| formula | symmetry | case | functional | remark | result |
|---|---|---|---|---|---|
| InGa₂AlO₆(120) surface | Pna2₁ | - | G₀W₀@r2SCAN, with the vacuum from r2SCAN | a learned potential puts a cut that couldn't be used 0.32 J/m² lower | IP (G0W0, most stable surface) 9.24 eV; electron affinity χ of the lowest-energy surface from G_0W_0 4.26 eV |
| Al₂SiTe(110) surface | I4̄2d | - | band alignment in G0W0 (on r2SCAN's bands) | - | IP (G0W0, most stable surface) 5.83 eV; depth of the G0W0 quasiparticle conduction band edge below the vacuum level 4.00 eV |
| beta-Sr2SiO4 | P21/c | (001) surface | band alignment in G0W0 (on r2SCAN's bands) | about 1.3 eV more on a face of like energy | IP (G0W0, most stable surface) 6.19 eV; depth of the G0W0 quasiparticle conduction band edge below the vacuum level -1.40 eV |
| K₃Ca₂SbO₆(101̄) surface | C2/m | - | band alignment in G0W0 (on r2SCAN's bands) | - | IP (G0W0, most stable surface) 5.82 eV; depth of the G0W0 quasiparticle conduction band edge below the vacuum level 0.36 eV |